DFT results

Within DFT-r2SCAN, the SeSn2Te (11-20) surface (space group R-3m, no. 166) (t_film = 6.5 Å) is found to have a mean NN distance of 2.945 angstrom, a film thickness measured between the outermost atomic centers of 4.351 angstrom and a shortest interatomic contact of 2.849 angstrom.
Within DFT-PBEsol, a (110) film of CoPt (around 11 angstroms thick, outermost platinum swapped out for palladium) is found to have a mean NN distance of 2.540 angstrom, a distance between the outermost atomic planes of 9.433 angstrom and a distance from a substituent to the closest unsubstituted atom of the slab of 2.585 angstrom.
Within DFT-PBE, the AlAs5Ga2In2 (11-20) surface (space group R3m, no. 160) (t_film = 6.3 Å) is found to have a mean NN distance of 2.513 angstrom, a film thickness measured between the outermost atomic centers of 4.906 angstrom and a shortest interatomic contact of 2.451 angstrom.
Within PBE+D3(BJ), a sheet of HfSe4Sn (space group P2/m, no. 10) (number of layers: 2) is found to have a mean NN distance of 2.686 angstrom, a distance between the outermost atomic planes of 9.347 angstrom and an average spacing between neighboring layers of 6.145 angstrom.
the C2Hf3N (010) surface (space group Immm, no. 71) (t_film = 9.1 Å) was studied in DFT-PBEsol, where its mean NN distance equals 2.218 angstrom, its film thickness measured between the outermost atomic centers equals 6.888 angstrom and its shortest interatomic contact equals 2.145 angstrom.
Within DFT-PBEsol, the Cu3InO2 (0001) surface (space group R-3m, no. 166) (t_film = 13.0 Å) is found to have a mean NN distance of 1.926 angstrom, a film thickness measured between the outermost atomic centers of 10.55 angstrom and a shortest interatomic contact of 1.815 angstrom.
A sheet of Ga6Te3SeS2 was studied in DFT-PBE, where its mean NN distance equals 2.507 angstrom, its distance between the outermost atomic planes equals 4.942 angstrom, its a equals 6.796 angstrom, its average distance from Se to its 3 nearest neighbors equals 2.563 angstrom and its average distance from S to its 3 nearest neighbors equals 2.436 angstrom.
Within DFT-PBEsol, the GeNiPdSi (001) surface (space group P2_1/m, no. 11) (t_film = 12.0 Å) is found to have a mean NN distance of 2.338 angstrom, a film thickness measured between the outermost atomic centers of 10.99 angstrom and a shortest interatomic contact of 2.256 angstrom.
the AlInN2 (010) surface (space group Pmn2_1, no. 31) (t_film = 5.9 Å) was studied in DFT-PBE, where its mean NN distance equals 1.949 angstrom, its film thickness measured between the outermost atomic centers equals 4.691 angstrom and its shortest interatomic contact equals 1.889 angstrom.
A (111) film of NiSi2 (about 9 Å thick, with V for the outermost Si) was studied in DFT-PBEsol, where its mean NN distance equals 2.305 angstrom, its distance between the outermost atomic planes equals 7.720 angstrom and its distance from a substituent to the closest unsubstituted atom of the slab equals 2.347 angstrom.
Within DFT-PBEsol, the ORbTl (100) surface (space group P4/nmm, no. 129) (t_film = 12.7 Å) is found to have a mean NN distance of 2.286 angstrom, a film thickness measured between the outermost atomic centers of 9.999 angstrom and a shortest interatomic contact of 2.055 angstrom.
A (100) film of MnO4V (thickness ≈ 10 Å, indexed as {110} in the underlying tetragonal cell, S substituted for the outermost O) was studied in DFT-PBE, where its mean NN distance equals 1.921 angstrom, its distance between the outermost atomic planes equals 10.09 angstrom and its distance from a substituent to the closest unsubstituted atom of the slab equals 2.260 angstrom.